{"compound": "Sr₃ZnO₄", "space_group": "I4̄2m, No. 121", "method": "HSE", "computed band gap E_g [eV]": 3.72}
{"compound": "Mn₂FeGa", "space_group": "F4̄3m, No. 216", "system": "-3% biaxial strain in the (001) plane, other dimensions held", "method": "HSE12", "computed band gap E_g [eV]": 0.00}
{"compound": "ScInAlN₃", "space_group": "P3m1, No. 156", "system": "-1% biaxial strain in the (0001) plane", "method": "r²SCAN", "relative change in the (0001) interplanar spacing [%]": 0.417}
{"compound": "ordered ScMg₀.₅Zn₀.₅", "space_group": "P4/mmm, No. 123", "method": "r²SCAN", "ΔH_f [eV/atom]": -0.23}
{"compound": "InGaO3", "space_group": "Cmc21", "system": "-1.5% uniaxial strain along [100]", "method": "RS-DDH", "computed band gap E_g [eV]": 4.18, "measured": "unstrained InGaO3 (β-Ga2O3 type, C2/m): band gap 3.3 eV (approximate)"}
{"compound": "CsBiN", "space_group": "C2/m, No. 12", "system": "+1% biaxial strain in the (010) plane", "method": "r²SCAN", "electronic density of states near the Fermi level (within about 0.2 eV) [states/eV per atom]": 0.572, "strain energy per atom [meV atom⁻¹]": 0.454, "mean biaxial stress (tension positive) [GPa]": 0.173}
{"compound": "CaCo2SiPb", "space_group": "I4mm", "method": "BEEF-vdW", "electronic density of states near the Fermi level (within about 0.2 eV) [states/eV per atom]": 0.462}
{"compound": "InGaPAs", "space_group": "Pmn2₁, No. 31", "method": "r²SCAN", "computed band gap E_g [eV]": 0.96}